Computed values

With transition-state theory on rev-vdW-DF2//r²SCAN+rVV10, we obtain for the reaction [C2H6N]* + Ru(PhEt)(Et-chd) → [C2H6N]Ru(PhEt)* + Et-chd (Ru(PhEt)(Et-chd) = (1-ethyl-1,4-cyclohexadiene)(ethylbenzene)ruthenium) at a full inhibitor layer of bis(dimethylamino)dimethylsilane (bound by SiMe2(NMe2)2 → SiC4H12N* + C2H6N*; 1.1 per nm²) on clean (100)-oriented TiN surface (in-plane cell area 1.78 nm², pressure of the gas 10 Pa) (remark: not checked against measurements; from a constrained structure, not a true saddle; its electronic state is in doubt; with estimated vibrations) a log10[k(250 °C)/s⁻¹] for the adsorbed precursor state reacting of -16.0.
Calculations on TiCl4/SrO-terminated tetragonal SrTiO3(001) (clean) (0.83 intact molecules per nm²) with r²SCAN+rVV10 (remark: the real surface's reconstruction is left out; a bond of the surface opens) yield an E_def,surf of 1.70 eV, a molecular deformation energy on adsorption of 2.94 eV, an interaction energy of the deformed adsorbate and surface of -9.14 eV, a nonlocal dispersion component of E_ads of -0.38 eV, a ΔZPE of adsorption of 0.03 eV and a highest harmonic vibrational frequency of the adsorbate of 866 cm-1.
With r²SCAN+rVV10, we obtain for a Ga atom (in C2H6Ga; bonded to 2 C, and to 2 Ni of the surface) of reacted GaMe3 (split into C2H6Ga (on Ni) and CH3 (on Al and Ni)) on NiAl(110) (clean surface) (surface coverage 1.08 nm⁻²) (remark: other products may be lower) an interatomic distance between bonded Ga and C atoms of 2.00 Å, a shortest Ga(adsorbate)–Ni(surface) bond length of 2.51 Å, a largest Ga(adsorbate)–Ni(surface) bond distance of 2.54 Å and a height relative to the topmost heavy atom of the surface before adsorption of 2.0 Å.
With optB88-vdW//r²SCAN+rVV10, we obtain for HfCl4 adsorbed on a full inhibitor layer of (dimethylamino)trimethylsilane (bound by SiMe3(NMe2) → SiC5H14N* + ½ H2; 0.9 per nm²) on adsorbate-free (010) face of NiSi (Miller indices referred to the Pnma cell with b shortest) (simulation cell cross-section 1.13 nm²) (remark: not checked against measurements; the slab has a lower form) a molecular E_ads, negative for exothermic adsorption of -1.49 eV.
With HSE06 on r²SCAN geometries, we obtain for the 90° Shockley partial dislocation in ZnTe (F-43m, #216) (Burgers vector 1/6⟨112⟩, line along ⟨110⟩, glide plane (111), core structure: glide set, unreconstructed, dipole array with cores 20 Å apart) (remark: the same calculation in r2SCAN missed its lab check; the structures' cores lie at unlike spacings) a ΔE_core per unit dislocation length, referenced to the structure most stable in r2SCAN, averaged over the Te-core and Zn-core dislocations of -0.006 eV/Å.
Calculations on the gas-phase reaction MoOCl4 + cyclo[OSiH2OSiH2OSiH2] → MoO(OSiH2OSiH2OSiH2Cl)Cl3 (second reactant: a molecular model of a siloxane ring of three Si; surface modeled: silica) with transition-state theory with Eckart tunneling on ωB97M-V//ωB97X-D3(BJ) (remark: not checked against measurements) yield a common logarithm of the high-pressure limiting rate coefficient in cm³ molecule⁻¹ s⁻¹ at 100 °C of -24.4, a common logarithm of the high-pressure limiting rate coefficient in cm³ molecule⁻¹ s⁻¹ at 200 °C of -22.4, a common logarithm of the high-pressure limiting rate coefficient in cm³ molecule⁻¹ s⁻¹ at 300 °C of -21.1 and a common logarithm of the high-pressure limiting rate coefficient in cm³ molecule⁻¹ s⁻¹ at 400 °C of -20.1.
With RPBE-D3//r²SCAN+rVV10, we obtain for CoCp(CO)2 adsorbed on Si(100)-(2×1), with one NH2 and one H on each dimer, and every NH2 on the same side of the row (0.85 intact molecules per nm²) (remark: not checked against measurements) a binding energy to the surface (negative if bound) of -0.59 eV.
With r²SCAN, we obtain for an O atom (bonded to 1 In and 2 Ga; 2.51 Å from the defect) (the higher in coupling of 2 such) at interstitial H (charge -1; as H on metal; nearest metals Ga at 1.6 Å, In at 1.9 Å, Ga at 2.7 Å, In at 2.9 Å and Ga at 3.0 Å) in amorphous In-Ga oxide (In:Ga = 1:1) (remark: such values missed their lab check; a learned potential made the glass; usually not the lowest form at this charge) a ¹⁷O QCC (C_Q) of 5.42 MHz and an EFG tensor asymmetry of 0.39.
With HSE06 ΔSCF, we obtain for an O atom (bonded to 3 Al at 1.75 to 1.97 Å; 2.1 Å from the defect's centre; 3.2 Å into the amorphous Al2O3 from the interface at the Ga face (0001) of GaN) at an O vacancy (charge +2; 3.6 Å into the amorphous Al2O3 from the interface at the Ga face (0001) of GaN) in a stack of Al2O3 on (0001) GaN (remark: atoms' shifts narrowly missed their lab check; one small model of the interface; the glass has partly ordered; includes a wider rearrangement of the stack) an O 1s chemical shift from the average binding energy in the bulk-like region of the amorphous Al2O3 in the absence of the defect of 0.40 eV.
Calculations on interstitial F next to interstitial H in monoclinic HfO2 (P21/c) (net spin 1 μB at charge +1 and 0 μB at charge 0) with DD-r²SCAN (remark: the host also self-traps holes; from an extrapolated curve; such barriers missed their lab check, and real ones can be far lower) yield a classical hole-capture energy barrier from the crossing of the configuration-coordinate curves, initial charge 0 of 0.00 eV and a hole capture barrier from Marcus theory (initial charge state 0) of 0.01 eV.
Calculations on a Ga atom (bonded to 4 O; 3.86 Å from the defect) at interstitial H (charge -1; as H on metal; nearest metals Zn at 1.6 Å, Zn at 1.9 Å, Zn at 2.6 Å, Zn at 2.8 Å and Zn at 2.9 Å) in amorphous 1:1:4 indium-gallium-zinc oxide with LAK on r²SCAN geometries (remark: such values missed their lab check; a learned potential made the glass; usually not the lowest form at this charge; includes a lasting rearrangement of the glass) yield a ⁷¹Ga quadrupole coupling C_Q (eQV_zz/h) of -21.7 MHz.
With r²SCAN-D4//ωB97X-D3(BJ), we obtain for the dissociation of gas-phase BH2(NH3) on electron capture into neutral H and a loose fragment complex of overall formula BH(NH3)⁻ (remark: not checked against measurements) a thermochemical threshold Eth(0 K) of 4.47 eV.